Calculated properties

Sn₃Pt₂La₃ in P6̄2m
functional: r²SCAN
net moment: 0.00 μB/atom

ZnCa₂As₂ in Cmc2₁
functional: r²SCAN
volume: 23.7 Å³/atom